Computed values

Crystal & Case & Theory & Remark & log10 of the equilibrium site occupancy (fraction of sites) by the intact molecule at 250 °C, neglecting reactions \\
\hline
amorphous SiO2 with 4.1 OH per nm² & tetrakis(tert-butoxo)hafnium adsorbed on a full inhibitor layer of (dimethylamino)trimethylsilane (bound by SiMe3(NMe2) + H* → SiC3H9* + C2H7N; 2.8 per nm²), 1.45 nm² cell, gas at 10 Pa & transition-state theory on HSE06-D3(BJ)//r2SCAN+rVV10 & not checked against measurements; one patch of a glass that a learned potential made; the slab has a lower form; with estimated vibrations & -9.3 \\